RhHf₃O in Cmcm, (001) surface plane
functional: r2SCAN meta-GGA
WF: 3.24 eV

AlFeSc in Amm2
functional: r2SCAN meta-GGA
second-highest principal plasma energy divided by the highest: 0.93
flat-surface absorptance averaged over the solar spectrum: 40 %
light transmittance τv of a layer of thickness 10 nm under daylight illumination: 27 %
plasmonic quality factor −ε1/ε2 at 633 nm: 0.22
spectral reflectance at 633 nm: 57 %
633 nm reflectivity contrast between light polarizations: 2 points

In₂PbTe₄ in Cccm, (011) surface plane
functional: r2SCAN+rVV10
specific surface energy: 0.25 J/m2

olivine-type Mn₂SiS₄
functional: r2SCAN meta-GGA
remark: without scattering by spins
a-axis lattice thermal conductivity at 300 K (r2SCAN, phonon BTE): 1.69 W/m·K
BTE-calculated b-direction phonon thermal conductivity κph at 300 K in r2SCAN: 2.42 W/m·K
lattice thermal conductivity along the c axis at 300 K (BTE, r2SCAN): 3.40 W/m·K
κL (avg., isotopically pure, 300 K, r2SCAN-BTE): 2.53 W/m·K
r2SCAN Boltzmann-transport lattice thermal conductivity κl along the best-conducting direction at 300 K: 3.40 W/m·K

ordered In₀.₂₅Ga₁.₇₅O₃ in P1̄, (110) surface plane
functional: r2SCAN meta-GGA
E_vac − E_VBM: 7.13 eV

Lu3AlO6 in R-3
functional: DD-r2SCANH with spin-orbit coupling
minimum direct energy gap less the fundamental gap with the dielectric-dependent hybrid DD-r²SCANH: 0.16 eV

ZnDyAsO in P4/nmm
functional: r2SCAN meta-GGA
remark: 4f moments left out
total magnetic moment per atom: 0.00 Bohr magnetons per atom

ZnCu₂GeTeS₃ in Cm, temperature: 300, mass of: Zn, mass: 200.6
functional: Boltzmann equation in r2SCAN, with Zn's mass set to 200.6
relative coherence contribution to the lattice thermal conductivity at 300 K (BTE, r2SCAN, one element's mass changed): 1.69 %
4-phonon to total scattering rate ratio τ_4ph⁻¹/τ_tot⁻¹ for heat-carrying modes with one element's mass rescaled (phonon BTE, r2SCAN, 300 K): 10.7 %
Λ50 at 300 K (phonon BTE, r2SCAN, mass of one element changed): 161.2 nm
a-axis lattice thermal conductivity κ_lat at 300 K with mass substitution on one element (r2SCAN, phonon BTE): 5.49 W/m·K
phonon thermal conductivity along the b axis at T = 300 K from r²SCAN Boltzmann transport calculations with the mass of one atomic species modified: 4.53 W/m·K
κph ∥ c (300 K, phonon BTE, DFT-r2SCAN, modified mass for one element): 4.74 W/m·K

HfRh2 in Pnma
functional: r2SCAN meta-GGA
ρ(300 K) for 8 nm × 8 nm wire from r2SCAN: 62.7 micro-ohm cm

InRhSc₂ in P4/mmm
functional: r2SCAN meta-GGA
calculated bandgap: 0.00 eV

PbTiO3 in R-3
functional: HSE06+D3
calculated bandgap: 2.99 eV

PdNiGe in P4/nmm
functional: isotropic Eliashberg theory in r2SCAN
superconducting Tc within the isotropic approximation to Eliashberg theory: 0.0 K